Calculated properties

Ca2ZnP2 (calcium zinc phosphide) (I4/mmm), Na_Ca, 1 in 10 by DFT-LDA => theoretical largest eigenvalue gap in the neighborhood of the Fermi level 0.278 eV, theoretical energy separation between the highest filled and lowest empty states 0.000 eV
BiSb3Se2Te2S2, two-dimensional (2D) nanosheet by DFT (PBE) (remark: doubtful: it includes the strain energy of another functional's geometry) => E_mix (reference: BiSb3Se2Te4 and BiSb3Se2S4 sheets of the same type) -2.856 meV/atom
In4NP2As (R3m) by PET-OMat-S (machine-learned potential) => lowest optical-branch frequency at the BZ center (negative for an imaginary mode) 37.62 cm⁻¹
beta-molybdenum disilicide (P6222) by DFT (PBE) => theoretical energy separation between the highest filled and lowest empty states 0.048 eV
wurtzite silicon carbide, (10-10) surface plane, 13.3 Å film, hydrogen-capped by HSE06@PBE => theoretical min. direct gap 4.026 eV [lab value: bulk SiC (3C, F-43m): smallest direct gap = 6.0 eV (298 K)]
Sc2TaNbO8 (scandium tantalum niobium oxide) (C2) by DFT (PBE) => electron effective mass 2.21 mₑ
Ni-Cu compound NiCu4 (C2/m), (100) surface plane, 10.7 Å film by DFT-LDA => mean NN distance 2.429 Å, film thickness measured between the outermost atomic centers 9.774 Å, min. internuclear distance 2.396 Å
Pb3S2Se (Imm2), (100) surface, 8.6 Å film by PET-OMAD-S (machine-learned potential) (remark: doubtful) => surface formation energy 0.3 J m⁻²
Ga4Se3S (P3m1), P_Se (site 2 of 3), 1 in 12 by PET-OMat-S+D3(BJ) (machine-learned potential) => energy of substitution 1.4 eV
Ta-Nb-Ru compound TaNbRu2 (P4/mmm) by DFT (PBEsol) => volume 16 Å³/atom
Y2Al3InN6 (yttrium aluminum indium nitride) (C2/m) by PET-OMat-S (machine-learned potential) => Voigt–Reuss–Hill shear modulus 108.1 GPa, Young's modulus E in the Hill approximation 271.1 GPa, highest Γ-point phonon frequency of the simulation cell 642.0 cm⁻¹, Poisson's ratio (Hill) 0.255, longitudinal sound velocity vl (polycrystalline) 7.635 km s⁻¹, aggregate shear-wave velocity VS 4.382 km s⁻¹
Li-Mg-Pb compound Li2MgPb (Fm-3m), V_Mg⁰, 32-atom cell by DFT (PBEsol) (remark: doubtful) => N(E) within ~0.4 eV of EF 0.259 states/eV per atom
Pb5S4Se (C2/m), (100) surface, 6.2 Å film by PET-MAD-S 1.6 (machine-learned potential) => surface formation energy 0.5 J m⁻²
NaCdGa2 (Fm-3m) by DFT (PBE) (remark: doubtful: the cell and its end members may not have kept one structure) => formation energy referenced to the Fm-3m phases of NaCd3 and NaGa3 22.16 meV/atom
Na-Sn compound NaSn3 (Pm-3m) by WC => N(E) within ~0.4 eV of EF 0.450 states/eV per atom
willemite-II silicon nitride, Ga_Si, 8.33% Ga by PBE+D3(BJ) (remark: doubtful) => cell spin magnetic moment 0.006 Bohr magnetons, largest on-site spin moment 0.000 Bohr magnetons
Bi2Sb2Se3Te3, V_Se⁰ (next to 3 Bi and 3 Sb) in a sheet, 20-atom cell by HSE06@PBE => electron affinity χ 4.5 eV
Li2Ga2S3O (Pc) by SevenNet-0 (machine-learned potential) => aggregate shear-wave velocity VS 2.635 km s⁻¹, Debye temperature from elastic constants 333.4 K
CoNiSi2 (P21), (001) surface, 4.4 Å film by PW91 => N(E) within ~0.2 eV of EF 0.530 states/eV per atom
TaGe2, (0001) film, about 11 Å thick, with Al for the outermost Ge by DFT (PBEsol) => N(E) within ~0.2 eV of EF 0.603 states/eV per atom
RuOCl2, two-dimensional (2D) nanosheet, under -1% of biaxial strain in its plane by DFT (PBE) => vacuum work function 5.6 eV
Sr3CrN3 (strontium chromium nitride) (P63/m), In_Cr, 1 in 4 by DFT (PBE) => unit-cell parameter a 7.881 Å, unit cell dimension c 5.270 Å, average bond length at the dopant site (3 nearest neighbors) 2.176 Å, relative change in volume per atom 1.741 %
BaSrAl7Ga (Cm) by PBE+D3(BJ) (remark: doubtful: it includes the strain energy of another functional's geometry) => formation energy referenced to the C2/m phases of BaSrGa8 and BaSrAl8 -13.33 meV/atom
TaNbN (tantalum niobium nitride) (P3m1), (11-20) surface plane, 4.6 Å film by r2SCAN meta-GGA => N(E) within ~0.2 eV of EF 0.659 states/eV per atom
Sr2MnO4, (001) film, about 12 Å thick by r2SCAN meta-GGA (remark: not the ground state) => magnetization M 0.4 μB per atom
GeSi5 (Cmc21), Al_Si (site 1 of 5), 1 in 30 by DFT-LDA => theoretical energy separation between the highest filled and lowest empty states 0.000 eV
MgZnTe2 (magnesium zinc telluride) (Pmc21), (110) surface plane, 3.9 Å film by HSE06@PBE => ionization potential 6.1 eV
Ga2InN3 (gallium indium nitride) (P21/m) by DFT (PBEsol) => ΔHf -0.1 eV/atom
Zr3Si3N8 (R3), neutral Cu interstitial, 28-atom cell, from the pure elements by PET-OMat-S (machine-learned potential) => formation enthalpy 2.1 eV
Sc4SeTe5 (Cm), two-dimensional (2D) nanosheet, 1 layer by rVV10 => mean NN distance 2.824 Å, thickness t measured between outermost atomic centres 7.497 Å, unit-cell parameter a 3.892 Å, b lattice parameter 14.87 Å
AlCu (R-3m), (11-20) surface, 8.3 Å film by DFT-LDA (remark: doubtful: it includes the strain energy of another functional's geometry) => surface formation energy 1.6 J m⁻²
Hf3MoN4 (Pmn21), Nb substituting for Hf (site 1 of 3), 8.33% Nb by r²SCAN+D3(BJ)-ATM => N(E) within ~0.4 eV of EF 0.330 states/eV per atom